Computed values

[r2SCAN+rVV10] VB2(10-12) [P6/mmm] on top of ScTaO4(11-1) [P2/c]: shortest nearest-neighbor distance across the interface = 1.49 Å, interface dipole = -0.39 eV
[r2SCAN+rVV10] WSi2(001) [I4/mmm] on top of RbAu(110) [Pm-3m] (remark: this method failed a lab check: work of separation): W_sep = 1.44 J m-2
[DFT (r2SCAN)] TaSi2/4H-SiC(000-1) contact: interfacial energy per unit area (γ_int) = 2.69 J m-2
[r2SCAN with HSE06 band edges] TiSi on Si(110), with segregated P (remark: this method failed its lab check): n-type SBH = 0.38 eV, p-type SBH = 0.74 eV
[r2SCAN+rVV10] LiPd(10-10) [P-6m2] on top of AlGa3N4(010) [Cm] [wurtzite (11-20)]: shortest nearest-neighbor distance across the interface = 1.99 Å, interface dipole = 0.11 eV
[r2SCAN+rVV10] Co2B(101) [I4/mcm] on top of SrZrN2(10-14) [R-3m] (remark: this method failed a lab check: work of separation): W_sep = 2.26 J m-2
[DFT (r2SCAN)] C-doped TiSi(010)/Si(110) interface (C on Si site), sheet concentration of 1.59×10¹⁴ atoms/cm² (remark: another sort of site lies lower; an idealized interface; this method failed its lab check): ΔΦ_Bn (doped − undoped) = 0.04 eV
[DFT (r2SCAN)] interstitial Cl at the C49-TiSi2(010)/Si(001) interface, sheet concentration of 1.69×10¹⁴ atoms/cm² (remark: another sort of site lies lower; the contact is strongly strained; a lone dopant may differ; an idealized interface; this method failed its lab check): E_seg (from bulk Si) = -3.38 eV, impurity segregation energy at the interface with respect to the C49-TiSi2 bulk = -6.84 eV, ΔE_partition (Si → C49-TiSi2) = 3.46 eV
[DFT (r2SCAN)] amorphous Zr0.8P0.2O1.28N0.55/GaN (remark: a learned potential made the glass): mass density of the insulator = 4.805 g cm⁻³, ion-clamped dielectric constant of the insulator = 4.807
[r2SCAN with hybrid band edges] amorphous Al0.8Lu0.2O1.5/4H-SiC (remark: a learned potential made the glass; this method failed a lab check: barrier for electrons): ΔE_c (barrier for electrons) = 1.073 eV
[r2SCAN+rVV10] Pm-3m TbHg(110) on P-4m2 InGaSb2(100) [zincblende (110)]: shortest nearest-neighbor distance across the interface = 2.85 Å, interface dipole = -0.49 eV
[r2SCAN+rVV10 with HSE06 band edges] La2Zr2O7(110) [Fd-3m] with a Cu(110) [Fm-3m] overlayer (remark: this method failed a lab check: a barrier's change between two metals on one substrate): n-type SBH = 1.83 eV, p-type SBH = 3.72 eV